Ba8Sn3Sb4O24(2 4 1) (Cmmm, orthorhombic)
functional: r2SCAN meta-GGA
surface energy per unit area: 1.30 J/m²

Cs6SnO(10-11) (R3m, rhombohedral)
functional: r²SCAN+rVV10
surface energy per unit area: 0.15 J/m²